Computed values

| Formula | System | Functional | Remark | Binding energy (positive if bound) relative to interstitial H 5.4 Å into the amorphous Si3N4 (Fermi level at the VBM of Si) [eV] | Binding energy (positive if bound) relative to interstitial H 5.4 Å into the amorphous Si3N4 (Fermi level at mid-gap of Si) [eV] | Binding energy (positive if bound) relative to interstitial H 5.4 Å into the amorphous Si3N4 (Fermi level at the CBM of Si) [eV] |
|---|---|---|---|---|---|---|
| an N dangling bond (backed by three Si) with added H near the interface of Si3N4 on Si(111) | 5.1 Å into the amorphous Si3N4 from interface 1 | DFT-HSE06 | one site in one model; a lower structure may be missing; not checked against measurements | 1.27 | 1.27 | 0.92 |